Simulation summary

formula  space group  system  method  remark  result
OsAl  Pm3̄m, No. 221  vacancy-assisted molybdenum migration, substitutional on the Al site, paired with an Al vacancy, chemical potentials limited by the elemental phases or spontaneous vacancy formation, competing compounds neglected  RPBE on r2SCAN geometries  the same calculation in r2SCAN missed its lab check; diffusion in real samples may be far faster  Os-rich activation energy for diffusion via equilibrium vacancies 6.61 eV; Al-rich activation energy for diffusion via equilibrium vacancies 7.34 eV
nickel disilicide (NiSi₂)  Fm3̄m, No. 225  vacancy-assisted beryllium migration, substitutional on the Si site, paired with a Si vacancy, chemical potentials limited by the elemental phases or spontaneous vacancy formation, competing compounds neglected  RPBE on r2SCAN geometries  the same calculation in r2SCAN missed its lab check; an upper bound; diffusion in real samples may be far faster  Ni-rich activation energy for diffusion via equilibrium vacancies 1.62 eV; Si-rich activation energy for diffusion via equilibrium vacancies 2.09 eV
RuTi  Pm3̄m, No. 221  vacancy-assisted nickel migration, substitutional on the Ti site, paired with a Ti vacancy, chemical potentials limited by the elemental phases or spontaneous vacancy formation, competing compounds neglected  RPBE on r2SCAN geometries  the same calculation in r2SCAN missed its lab check; an upper bound; diffusion in real samples may be far faster  Ru-rich activation energy for diffusion via equilibrium vacancies 4.51 eV; Ti-rich activation energy for diffusion via equilibrium vacancies 5.99 eV
molybdenum phosphide (MoP)  P6̄m2, No. 187  vacancy-assisted gallium migration, substitutional on the Mo site, paired with a Mo vacancy, chemical potentials limited by the elemental phases or spontaneous vacancy formation, competing compounds neglected  RPBE on r2SCAN geometries  the same calculation in r2SCAN missed its lab check; a structure wasn't relaxed in its final electronic state; diffusion in real samples may be far faster  Mo-rich activation energy for diffusion via equilibrium vacancies 5.18 eV; P-rich activation energy for diffusion via equilibrium vacancies 3.92 eV
iridium oxide (IrO₂)  P4₂/mnm, No. 136  vacancy-assisted zinc migration, substitutional on the Ir site, paired with an Ir vacancy, chemical potentials limited by the elemental phases or spontaneous vacancy formation, competing compounds neglected  RPBE on r2SCAN geometries  the same calculation in r2SCAN missed its lab check; a structure wasn't relaxed in its final electronic state; diffusion in real samples may be far faster  Ir-rich activation energy for diffusion via equilibrium vacancies 5.88 eV; O-rich activation energy for diffusion via equilibrium vacancies 4.05 eV
Al  Fm-3m  Cd migration by the vacancy mechanism, on Al's site, paired with a vacancy of Al  optB86b-vdW on r2SCAN geometries  the same calculation in r2SCAN missed its lab check on differences between solutes  diffusion activation energy at the equilibrium vacancy concentration 0.99 eV; activation energy of diffusion at a fixed vacancy concentration 0.46 eV
platinum dialuminide (PtAl₂)  Fm3̄m, No. 225  vacancy-assisted cadmium migration, substitutional on the Al site, paired with an Al vacancy, chemical potentials limited by the elemental phases or spontaneous vacancy formation, competing compounds neglected  PBEsol on r2SCAN geometries  the same calculation in r2SCAN missed its lab check; diffusion in real samples may be far faster  Pt-rich activation energy for diffusion via equilibrium vacancies 2.00 eV; Al-rich activation energy for diffusion via equilibrium vacancies 3.30 eV
hafnium carbide (HfC)  Fm3̄m, No. 225  vacancy-assisted manganese migration, substitutional on the C site, paired with a C vacancy, chemical potentials limited by the elemental phases or spontaneous vacancy formation, competing compounds neglected  r2SCAN meta-GGA  this method missed its lab check; diffusion in real samples may be far faster  Hf-rich activation energy for diffusion via equilibrium vacancies 2.54 eV; C-rich activation energy for diffusion via equilibrium vacancies 3.98 eV